Ba2ZnNAs in P21/m, aluminum replacing zinc (Al_Zn), substitution level 1/8; DFT-r2SCAN; substitution energy -0.26 eV
Sr2Ag4ZnAl3 in P-4m2, thallium replacing aluminum (Tl_Al) (4-fold site), substitution level 1/12; r2SCAN+D3(BJ)-ATM+SOC (remark: doubtful: it includes the strain energy of another functional's geometry); substitution energy 0.10 eV
CaAg6Ga4 in P-6m2, tin replacing gallium (Sn_Ga) (9-fold site), substitution level 1/12; MS1 (remark: doubtful: it includes the strain energy of another functional's geometry); substitution energy 0.34 eV
Sc3AlO6 in C2/m, titanium replacing scandium (Ti_Sc) (5-fold site), substitution level 1/12; DFT-PBEsol; substitution energy 2.19 eV
NaSeAsS in Cc, rubidium replacing sodium (Rb_Na), substitution level 1/8; PBEsol+D3(BJ) (remark: doubtful: it includes the strain energy of another functional's geometry); substitution energy 0.39 eV
Sn2GeTe4 in P-1, bismuth replacing tin (Bi_Sn), substitution level 1/10; DFT-PBEsol; substitution energy 0.15 eV
CaGeO3 wollastonite in P-1, Bi substituting for Ge (site 2 of 3), 1 in 6; r2SCAN+D3(BJ)-ATM; substitution energy 3.92 eV
InAl4P5 in Cm, silicon replacing indium (Si_In), substitution level 1/5; mBEEF (remark: doubtful: it includes the strain energy of another functional's geometry); substitution energy 1.39 eV